According to r2SCAN+rVV10, O₂/graphene (one molecule, free-standing sheet, one C6 ring missing, 6 rim C replaced by O) (in its physisorption well on the way in) has a maximum displacement of the membrane atoms of 0.01 Å and a M_tot (spin) of 2 Bohr magnetons.
At the r2SCAN+rVV10 level, one CH₄ molecule on a freestanding h-BN monolayer with one hydrogen-passivated nanopore (a six-atom hexagon removed, 6 rim atoms, one H per rim atom) (in its physisorption well on the way out) shows a maximum displacement of the membrane atoms of 0.21 Å and a M_tot (spin) of 0.00 Bohr magnetons.